DFT results

formula  space group  system  functional  remark  substitution energy [eV]
B11 AuTi  -  Sc_Au defect, 1 in 16  TM  doubtful: it includes the strain energy of another functional's geometry  1.12
2H-NbS2  -  Bi_S defect, 1 in 16  rVV10  -  2.03
YSc2Pd4Zn  R-3m  La substituting for Y, 1 in 4  PBEsol  -  0.52
HgZnSe2  P3m1  Cd substituting for Zn (site 4 of 4), 1 in 12  r²SCAN  -  0.05
X1-La2SiO5  -  Ti_La defect (8-fold site), 1 in 8  HSE06  -  3.45
rhombohedral graphite (C)  -  S_C defect, 1 in 50  rMS-RPBEl  doubtful: it includes the strain energy of another functional's geometry  4.04
AgAu2Mn  No. 119  Pd_Ag defect, 1 in 9  r²SCAN  -  -0.65
SnRu3Sc2  No. 164  Ir_Ru defect (next to 6 Sc and 2 Sn), 1 in 18  MACE-MPA-0 (machine-learned potential)  -  -0.80
zircon-type HfSiO4  -  Au_Hf defect, 1 in 8  HSE06  doubtful: it includes the strain energy of another functional's geometry  15.78
Ti2CuH2  I4/mmm  Au substituting for Cu, 1 in 5  PBEsol  -  -0.63
AgZrHf  No. 129  Au_Ag defect, 1 in 8  PBEsol  -  -0.66
Mg4Rh2AuCu  R-3m  Sn substituting for Mg (14-fold site), 1 in 16  r²SCAN  doubtful  -0.10